compound & space group & case & functional & remark & result & experiment \\
\hline
Ga$_{5}$Al$_{3}$P$_{3}$As$_{5}$ & P3m1 & neutral Ga-on-Al antisite defect (GaAl) (next to 3 As and 1 P), 48-atom cell & HSE & - & calculated largest spacing between adjacent energy levels near the Fermi level 1.709 eV; calculated E$_{LUMO}$ − E$_{HOMO}$ 1.709 eV & - \\
rubidium actinium lanthanum sulfide Rb$_{2}$AcLaS$_{4}$ & P2/m & As-for-S substitution (AsS) (next to 2 Ac, 1 La and 3 Rb), 1 in 16 & CAM-B3LYP & doubtful & calculated largest spacing between adjacent energy levels near the Fermi level 4.043 eV & - \\
Cd$_{5}$ZnS$_{2}$Te$_{4}$ & P1 & neutral O interstitial ($\mathrm{O_{i}}$), 24-atom cell & GGA-PBEsol & - & calculated largest spacing between adjacent energy levels near the Fermi level 0.645 eV; calculated E$_{LUMO}$ − E$_{HOMO}$ 0.645 eV & - \\
hafnium zirconium selenide HfZr$_{3}$Se$_{8}$ & R$\bar{3}$m & neutral Hf-on-Zr antisite defect (HfZr), 24-atom cell & DD-PBE0 & - & calculated largest spacing between adjacent energy levels near the Fermi level 0.788 eV; calculated E$_{LUMO}$ − E$_{HOMO}$ 0.788 eV & - \\
Na2In2GeSe6 & Cc & Al substituting for Ge, 1 in 4 & GGA-PBEsol & - & calculated largest spacing between adjacent energy levels near the Fermi level 1.099 eV; calculated E$_{LUMO}$ − E$_{HOMO}$ 0.135 eV & undoped Na2In2GeSe6 (monoclinic, Cc): band gap 2.47 eV \\
silicon dioxide & C2/m & Ag-for-Si substitution (AgSi) (site 2 of 3), 1 in 12 & HSE & - & calculated largest spacing between adjacent energy levels near the Fermi level 3.911 eV; calculated E$_{LUMO}$ − E$_{HOMO}$ 1.279 eV; M$_{tot}$ per cell 1 μB; maximum local spin moment 0.407 μB & undoped SiO2 (quartz, P3121): band gap 9.0 eV (approximate) \\
WSTe & P1 & As-for-Te substitution (AsTe) (site 1 of 4), 1 in 8 & HSE & - & calculated largest spacing between adjacent energy levels near the Fermi level 0.567 eV; calculated E$_{LUMO}$ − E$_{HOMO}$ 0.000 eV & - \\
palladium thallium selenide Pd$_{2}$TlSe$_{3}$ & P$\bar{3}$m1 & Ir-for-Pd substitution (IrPd) (6-fold site), 1 in 12 & HSE & doubtful & calculated largest spacing between adjacent energy levels near the Fermi level 0.239 eV & - \\
dimagnesium silicate & P$\bar{3}$m1 & Te-for-Si substitution (TeSi), 1 in 6 & SOGGA & - & calculated largest spacing between adjacent energy levels near the Fermi level 3.061 eV; calculated E$_{LUMO}$ − E$_{HOMO}$ 3.061 eV & undoped Mg2SiO4 (forsterite, Pnma): band gap 8.7 eV (300 K, normal-incidence specular reflectance) \\
magnesium zinc oxide Mg$_{3}$Zn$_{5}$O$_{8}$ & Fmm2 & - & HSE06+D3(BJ) & - & calculated largest spacing between adjacent energy levels near the Fermi level 3.140 eV; calculated E$_{LUMO}$ − E$_{HOMO}$ 3.140 eV & - \\
magnesium zinc oxide MgZnO$_{2}$ & Cmmm & - & LC-ωPBE & - & calculated largest spacing between adjacent energy levels near the Fermi level 9.068 eV; calculated E$_{LUMO}$ − E$_{HOMO}$ 9.068 eV & Mg0.5Zn0.5O (alloy): band gap 4.5 eV (film) \\
In$_{2}$TeSe & P$\bar{6}$m2 & - & r²SCAN+D3(BJ) & - & calculated largest spacing between adjacent energy levels near the Fermi level 0.399 eV; calculated E$_{LUMO}$ − E$_{HOMO}$ 0.399 eV & - \\